First-principles data

Crystal & Functional & Shortest interfacial contact distance [Å] & Interface dipole (ID) [eV] \\
\hline
R-3m Bi(0001) on Pmc21 AlInN2(100) [wurtzite (11-20)] & r2SCAN+rVV10 & 2.27 & 0.17 \\